Calculated properties

When Cr3Si-type PtTa3 is calculated with LDA, the density of states within about 0.2 eV of the Fermi level is 1.208 states/eV per atom.

When GaAg8 (#139) is calculated with r2SCAN+rVV10, the density of states within about 0.2 eV of the Fermi level is 0.267 states/eV per atom.

We ran LAK on AlMnW (#107) (on the lattice of CrMnAl) and found that its density of states within about 0.2 eV of the Fermi level is 0.392 states/eV per atom and its mean Fermi velocity is 3.888 10⁵ m/s.

When Ta7Pt (I4/mmm) (-1.5% uniaxial strain along [100], other dimensions held) is calculated with WC, the density of states within about 0.2 eV of the Fermi level is 0.692 states/eV per atom.

When Sn4PdPt (#123) is calculated with AM05, the density of states within about 0.2 eV of the Fermi level is 0.351 states/eV per atom.

When CuNi (#166) is calculated with LDA, the density of states within about 0.2 eV of the Fermi level is 1.104 states/eV per atom, the mean Fermi velocity is 2.714 10⁵ m/s, the spin polarisation near the Fermi level is -63.33 % and the largest spin moment on one atom is 0.429 μB.

We ran BEEF-vdW on Ti2S2SeTe (P3m1) and found that its density of states within about 0.2 eV of the Fermi level is 0.447 states/eV per atom, its shear modulus (Hill average) is 14.59 GPa, its Young's modulus (Hill average) is 34.87 GPa, its elastic constant C11 is 94.27 GPa, its elastic constant C12 is 20.58 GPa and its elastic constant C13 is 1.70 GPa.

When SnZrHfTe6 (#149) is calculated with TASK, the density of states within about 0.2 eV of the Fermi level is 0.365 states/eV per atom.

When Ru2MoTi3 (#123) (on the lattice of Zr3MoRu2) is calculated with TM, the density of states within about 0.2 eV of the Fermi level is 0.825 states/eV per atom.

We ran TPSS on LiPdBa2 (#160) (on the lattice of Ba2NiLi) and found that its density of states within about 0.2 eV of the Fermi level is 0.969 states/eV per atom and its mean Fermi velocity is 2.726 10⁵ m/s.

We ran PBEsol on AgCuAu2 (Pmm2) and found that its density of states within about 0.2 eV of the Fermi level is 0.287 states/eV per atom, its mean Fermi velocity is 10.35 10⁵ m/s, its shear modulus (Hill average) is 35.63 GPa, its Young's modulus (Hill average) is 99.31 GPa, its Drude plasma energy (mean over directions) is 7.749 eV and its resistivity times mean free path, ρλ (mean over directions) is 9.628 10⁻¹⁶ Ω m².

We ran TASK on Pr2CaS3 (#164) (on the lattice of CaLu2S3) and found that its density of states within about 0.2 eV of the Fermi level is 1.062 states/eV per atom, its spin polarisation near the Fermi level is 84.01 % and its largest spin moment on one atom is 2.106 μB.

We ran r2SCAN on Fe2CrCSn (#123) (-3% uniaxial strain along [001]) and found that its density of states within about 0.2 eV of the Fermi level is 0.710 states/eV per atom, its spin polarisation near the Fermi level is -42.01 %, its largest spin moment on one atom is 2.102 μB, its energy relative to the unstrained cell is 9.597 meV/atom and its uniaxial stress, positive in tension is -7.531 GPa.

When PtCoCaO6 (#149) is calculated with optB88-vdW, the density of states within about 0.2 eV of the Fermi level is 0.587 states/eV per atom, the spin polarisation near the Fermi level is -47.80 % and the largest spin moment on one atom is 0.922 μB.

When Zr2Ir3Cd2 (R-3m) (+2.4% uniaxial strain along [1-100], other dimensions held) is calculated with r2SCAN, the density of states within about 0.2 eV of the Fermi level is 0.480 states/eV per atom, the energy relative to the unstrained cell is 7.862 meV/atom and the uniaxial stress, positive in tension is 5.381 GPa.

When RuCo2Ni2 (R-3m) is calculated with HISS, the density of states within about 0.2 eV of the Fermi level is 0.419 states/eV per atom, the spin polarisation near the Fermi level is -40.85 % and the largest spin moment on one atom is 1.855 μB.